Computed values

formula	symmetry	system	method	remark	result
GaAs	F-43m	P on As's site at the As core of the 90° Shockley partial, Burgers vector 1/6⟨112⟩, line along ⟨110⟩, glide plane (111), core structure: glide set, with the double-period reconstruction, one defect per 16.0 Å of line	dielectric-dependent r2SCAN hybrid on r2SCAN geometries	the same calculation in r2SCAN missed its lab check in Si	binding energy to the dislocation in charge state 0 (positive = attractive) 0.16 eV
Si	Fd-3m	Mn on Si's site at the Frank partial of interstitial type, Burgers vector 1/3⟨111⟩, line along ⟨110⟩, fault plane (111), core structure: 5/7 ring, with every atom fourfold, one defect per 15.4 Å of line	r2SCAN	this method missed its lab check	Eb to the dislocation (Eb > 0 attractive), EF − E_VBM = 0.16 eV 1.78 eV; Eb to the dislocation (Eb > 0 attractive), EF − E_VBM = 0.42 eV 1.85 eV
cubic gallium phosphide GaP	F4̄3m, #216	Ni_i at the Ga core of the full 60° dislocation, Burgers vector 1/2⟨110⟩, line along ⟨110⟩, glide plane (111), core structure: glide set, with a 5/7 ring and a single period, one defect per 15.4 Å of line	HSE06 on r2SCAN geometries	the same calculation in r2SCAN missed its lab check in Si	Eb to the dislocation (Eb > 0 attractive), EF − E_VBM = 0.28 eV 0.25 eV; Eb to the dislocation (Eb > 0 attractive), EF − E_VBM = 1.51 eV 0.96 eV
SiC	P63mc	N on C's site at the Si core of the basal 90° Shockley partial, 4H polytype, Burgers vector 1/3⟨1-100⟩, line along ⟨11-20⟩, glide plane (0001), core structure: glide set, with the single-period reconstruction, one defect per 12.3 Å of line	r2SCAN	this method missed its lab check in Si; the clean core has a lower form, which was corrected for	binding energy to the dislocation in charge state +1 (positive = attractive) 0.26 eV
cubic zinc sulfide ZnS	F4̄3m, #216	S-site Cl at a perfect (undissociated) screw dislocation, Burgers vector 1/2⟨110⟩, line along ⟨110⟩, core structure: shuffle set, in the middle of a six-membered ring, one defect per 15.2 Å of line	HSE06 on r2SCAN geometries	the same calculation in r2SCAN missed its lab check in Si; the core shifts or is rebuilt, so it depends on the defects' spacing	binding energy to the dislocation in charge state +1 (positive = attractive) 0.44 eV
cubic aluminum arsenide AlAs	F4̄3m, #216	Be substituting for Al at the Al core of a 90° Shockley partial, Burgers vector 1/6⟨112⟩, line along ⟨110⟩, glide plane (111), core structure: glide set, with the double-period reconstruction, one defect per 16.1 Å of line	r2SCAN	this method missed its lab check in Si; includes the potential of a charged line, which depends on the cell	Eb to the dislocation (Eb > 0 attractive), EF − E_VBM = 0.78 eV 0.95 eV; Eb to the dislocation (Eb > 0 attractive), EF − E_VBM = 1.29 eV -0.07 eV
cubic BAs	F4̄3m, #216	Si_B at the As core of the 30° Shockley partial dislocation, Burgers vector 1/6⟨112⟩, line along ⟨110⟩, glide plane (111), core structure: glide set, with its core atoms paired along the line, one defect per 13.5 Å of line	HSE06 on r2SCAN geometries	the same calculation in r2SCAN missed its lab check in Si; includes the potential of a charged line, which depends on the cell	dislocation binding energy with the Fermi level at the middle of the band gap, positive if attractive, defect charge +1 in the bulk and -1 at the dislocation core 0.77 eV; binding energy to the dislocation in charge state +1 (positive = attractive) 0.37 eV
cubic Ta	Im3̄m, #229	substitutional Ar (Ta site) at the mixed-character 1/2⟨111⟩ dislocation with 71° between line and Burgers vector, b = 1/2⟨111⟩, line direction ⟨111⟩, slip plane (110), defect spacing of 8.5 Å along the line	PBEsol	the same calculation in r2SCAN missed its lab check	dislocation binding energy Eb (Eb > 0 means attraction) 1.05 eV
cubic W	Im3̄m, #229	C interstitial at a ⟨100⟩ edge dislocation, b = ⟨100⟩, ξ ∥ ⟨011⟩, (011) glide plane, defect repeated periodically every 8.9 Å along the line	RPBE on PBEsol geometries	the same calculation in r2SCAN missed its lab check	dislocation binding energy Eb (Eb > 0 means attraction) 2.86 eV
cubic Ge	Fd3̄m, #227	Se dopant at an Ge lattice site, 1/2⟨110⟩{001} Lomer edge dislocation,, Burgers vector 1/2⟨110⟩, line along ⟨110⟩, glide plane (001), core structure: 5/7 ring, one defect per 16.1 Å of line	HSE06 on r2SCAN geometries	the same calculation in r2SCAN missed its lab check in Si; may be much too strong, as the cell's other dislocations add to the shear; an electronic state is unsure; the crystal between the cell's cores is strongly sheared	binding energy to the dislocation in charge state +2 (positive = attractive) 0.73 eV; binding energy to the dislocation in charge state 0 (positive = attractive) 1.44 eV
cubic aluminum antimonide AlSb	F4̄3m, #216	Ga_Al at the Sb core of the 30° Shockley partial dislocation, Burgers vector 1/6⟨112⟩, line along ⟨110⟩, glide plane (111), core structure: glide set, with its core atoms paired along the line, one defect per 17.5 Å of line	dielectric-dependent r2SCAN hybrid on r2SCAN geometries	the same calculation in r2SCAN missed its lab check in Si	binding energy to the dislocation in charge state 0 (positive = attractive) 0.03 eV
cubic indium phosphide InP	F4̄3m, #216	Bi substituting for P at the P core of a 30° Shockley partial, Burgers vector 1/6⟨112⟩, line along ⟨110⟩, glide plane (111), core structure: glide set, with its core atoms paired along the line, one defect per 16.7 Å of line	HSE06 on r2SCAN geometries	the same calculation in r2SCAN missed its lab check in Si	binding energy to the dislocation in charge state 0 (positive = attractive) 0.36 eV
hexagonal gallium nitride GaN	P6₃mc, #186	Ga-site In at a full basal ⟨a⟩ screw dislocation, Burgers vector 1/3⟨11-20⟩, line along ⟨11-20⟩, core structure: shuffle set, in the middle of a six-membered ring, one defect per 12.7 Å of line	r2SCAN	this method missed its lab check in Si	Eb to the dislocation (Eb > 0 attractive), EF − E_VBM = 0.16 eV 0.81 eV; Eb to the dislocation (Eb > 0 attractive), EF − E_VBM = 2.15 eV 0.81 eV
cubic Rh	Fm3̄m, #225	substitutional Y on the Rh site at the 1/2⟨110⟩ edge dislocation, b = 1/2⟨110⟩, line direction ⟨112⟩, slip plane (111), defect spacing of 9.3 Å along the line	PBEsol	the same calculation in r2SCAN missed its lab check in other metals	dislocation binding energy Eb (Eb > 0 means attraction) 1.26 eV
hexagonal zinc oxide ZnO	P6₃mc, #186	Cu substituting for Zn at a mixed (a+c) threading dislocation, 1/3⟨11-23⟩(11̄00) slip system, dislocation line along [0001], lowest-energy core configuration found, 1 defect per 10.4 Å of dislocation length	dielectric-dependent r2SCAN hybrid on r2SCAN geometries	the same calculation in r2SCAN missed its lab check in Si; may not be converged with the cell's size	binding energy to the dislocation in charge state 0 (positive = attractive) 0.81 eV
BN	F-43m	N vacancy at the perfect screw dislocation, Burgers vector 1/2⟨110⟩, line along ⟨110⟩, lowest core structure found, one defect per 10.2 Å of line	r2SCAN	this method missed its lab check in Si	Eb to the dislocation (Eb > 0 attractive), EF − E_VBM = 1.66 eV 2.06 eV; Eb to the dislocation (Eb > 0 attractive), EF − E_VBM = 3.68 eV 3.78 eV